Formula, Space group, Functional, Result
Sc3Pt2In3, "P-62m, hexagonal", r2SCAN, 3d orbital population per Sc atom (occupied states) 1.8; occupied Sc 3d band centre relative to E_F -2.37 eV; 5d orbital population per Pt atom (occupied states) 9.0; occupied Pt 5d band centre relative to E_F -3.72 eV; 5s orbital population per In atom (occupied states) 1.2; occupied In 5s band centre relative to E_F -5.89 eV
Ac2IF5, "Immm, orthorhombic", r2SCAN, 6d orbital population per Ac atom (occupied states) 0.9; VBM-referenced center of mass of the occupied Ac 6d partial DOS -4.08 eV; 5f orbital population per Ac atom (occupied states) 0.4; VBM-referenced center of mass of the occupied Ac 5f partial DOS -3.62 eV; 5p orbital population per I atom (occupied states) 5.3; VBM-referenced center of mass of the occupied I 5p partial DOS -0.69 eV
C9H8ClNO3, "P-1, triclinic", r2SCAN+rVV10, 2p orbital population per N atom (occupied states) 3.2; VBM-referenced center of mass of the occupied N 2p partial DOS -3.99 eV; 3p orbital population per Cl atom (occupied states) 5.1; VBM-referenced center of mass of the occupied Cl 3p partial DOS -3.26 eV
Lu5Si3O, "I4/mcm, tetragonal", r2SCAN, 2p orbital population per O atom (occupied states) 4.8; occupied O 2p band centre relative to E_F -6.28 eV
NpSb3S6, P21/m, r2SCAN+rVV10, 6d orbital population per Np atom (occupied states) 2.0; 5f orbital population per Np atom (occupied states) 4.2; VBM-referenced center of mass of the occupied Np 5f partial DOS -0.46 eV; 5s orbital population per Sb atom (occupied states) 1.9; VBM-referenced center of mass of the occupied Sb 5s partial DOS -9.08 eV; 5p orbital population per Sb atom (occupied states) 2.4
Zr8FeRh3, C222, r2SCAN, 4d orbital population per Zr atom (occupied states) 3.0; occupied Zr 4d band centre relative to E_F -1.65 eV; 3d orbital population per Fe atom (occupied states) 6.7; occupied Fe 3d band centre relative to E_F -2.52 eV; 4d orbital population per Rh atom (occupied states) 8.3; occupied Rh 4d band centre relative to E_F -3.12 eV
CsBa2Fe2F11, I4/mmm, r2SCAN+U, 2p orbital population per F atom (occupied states) 5.7; VBM-referenced center of mass of the occupied F 2p partial DOS -2.13 eV
U2RuGa8, "P4/mmm, tetragonal", r2SCAN, 6d orbital population per U atom (occupied states) 3.2; occupied U 6d band centre relative to E_F -3.06 eV; 5f orbital population per U atom (occupied states) 2.9; occupied U 5f band centre relative to E_F -0.83 eV; 4d orbital population per Ru atom (occupied states) 7.5; occupied Ru 4d band centre relative to E_F -2.35 eV